Calculated properties

Within PBE+D3, In2AlAs2Sb (space group Imm2) (+2% uniaxial deformation along [001]) is found to have an average volume per atom of 29 Å³/atom.